First-principles data

tetragonal CrTi₃N₄ (P4/mmm, #123)
functional: r²SCAN
lattice constant a: 2.988 Å
lattice constant c: 8.422 Å

monoclinic Cd₆Te₄SSe (Cm, #8)
functional: vdW-DF
theoretical band gap: 0.4 eV

monoclinic AlGa₄As₅(0 1 0) slab (Cm, #8), t_film = 6.0 Å
functional: HSE06@PBE
ionization energy: 5.4 eV

tetragonal germanium disulfide(1 1 0) slab (I4̄2d, #122), t_film = 7.9 Å
functional: rev-vdW-DF2
electron affinity: 4.5 eV

monoclinic NbTaAg₂O₆ (C2, #5)
functional: SevenNet-0 (machine-learned potential)
bulk modulus: 57 GPa

orthorhombic WTa₄C₅ (Immm, #71)
functional: PET-OMat-S (machine-learned potential)
lowest optical phonon at the zone centre (negative if imaginary): 52.96 cm⁻¹

AlB2-type tantalum diboride, P substitutional on B, 12.5% P doping, +0.75% biaxial strain in the (0001) plane
functional: GGA-PBE
lattice constant a: 3.121 Å
lattice constant c: 3.471 Å
mean distance from the doped site to its 3 nearest neighbours: 1.907 Å
change in volume per atom: 5.023 %

InGaSb2 (P3m1), (11-20) surface, 4.4 Å film
functional: GGA-PBE
remark: doubtful: it includes the strain energy of another functional's geometry
surface energy: 0.3 J/m2

monoclinic RbCs₃As₄O₈ (Pm, #6)
functional: MACE-MPA-0+D3(BJ) (machine-learned potential)
formation energy: -1.7 eV/atom

monoclinic In₆AsSb₅ (Cm, #8)
functional: r²SCAN
density: 5.572 g/cm³
mean distance to the nearest neighbour: 2.775 Å
lattice constant a: 19.93 Å
lattice constant b: 4.591 Å
lattice constant c: 9.188 Å
β of the conventional cell: 103.3 °

ZrMnAuIn (P4mm), (110) surface, 9.8 Å film
functional: MACE-MPA-0 (machine-learned potential)
surface energy: 0.9 J/m2

rhombohedral Ca₄SrS₅(112̄0) slab (R3̄m, #166), t_film = 4.0 Å
functional: r²SCAN
remark: doubtful: it includes the strain energy of another functional's geometry
surface energy: 0.9 J/m2

tetragonal Si₂CGe(1 0 0) slab (P4̄m2, #115), t_film = 15.6 Å
functional: GGA-PBEsol
mean distance to the nearest neighbour: 2.056 Å
distance between the film's outermost nuclei: 15.54 Å
shortest distance between two atoms: 1.828 Å

monoclinic hafnium oxide(0 1 0) slab, t_film = 7.8 Å
functional: MACE-MPA-0 (machine-learned potential)
surface energy: 2.4 J/m2

rhombohedral In₂PSb(112̄0) slab (R3̄m, #166), t_film = 6.0 Å
functional: GGA-PBE
work function: 4.1 eV

orthorhombic TiHfN₂(0 0 1) slab (Pmmn, #59), t_film = 10.5 Å
functional: GGA-PBE
work function: 3.7 eV

hexagonal PbGe₃ (P6₃mc, #186), In substitutional on Pb, 1 of 8 replaced
functional: GGA-PBEsol
lattice constant a: 4.191 Å
lattice constant c: 14.04 Å
mean distance from the doped site to its 4 nearest neighbours: 2.588 Å
change in volume per atom: -0.925 %

galena (lead sulfide), (0 0 1) surface, t_film = 17.7 Å
functional: HSE06@PBE
electron affinity: 3.3 eV
experimental value: PbS (Fm-3m): electron affinity = 4.6 eV (300 K)

orthorhombic Pd₃Ti₂(0 0 1) slab (Cmcm, #63), t_film = 9.1 Å
functional: MACE-MPA-0 (machine-learned potential)
surface energy: 1.4 J/m2

hexagonal InC(0001) slab (P6₃/mmc, #194), t_film = 12.5 Å
functional: WC
surface energy: 0.5 J/m2

CrTe (Fm-3m), (001) surface, 11.4 Å film
functional: GGA-PBE
work function: 4.3 eV

cadmium telluride(1 1 0) slab, t_film = 13.9 Å
functional: GGA-PBEsol
mean distance to the nearest neighbour: 2.768 Å
distance between the film's outermost nuclei: 11.91 Å
shortest distance between two atoms: 2.751 Å

carbon, substitutional Si in a sheet, 1 of 32 replaced
functional: PBE+D3(BJ)
remark: doubtful: it includes the strain energy of another functional's geometry
substitution energy: 3.9 eV

cubic BST50 (Fm3̄m, #225)
functional: GGA-PBE
formation energy: -3.1 eV/atom